Calculated properties

At the DFT (r2SCAN) level, an O atom (bonded to 2 In and 1 Zn; 3.00 Å from the defect) at an O vacancy holding one H (charge -1; as H on metal; the missing O was bonded to 2 In and 1 Ga; nearest metals Ga at 1.7 Å, In at 1.9 Å, Ga at 3.3 Å, Zn at 3.6 Å and In at 3.7 Å) in amorphous InGaZnO$_{4}$ with a low mass density of 4.75 g cm⁻³ (remark: such values missed their lab check; a learned potential made the glass; it may ionize in a larger cell; metals trap two of the electrons, and in HSE06 such forms are almost never as stable as charge +1) shows a ¹⁷O quadrupole coupling C_Q (eQV_zz/h) of 5.60 MHz and a η (EFG) of 0.36.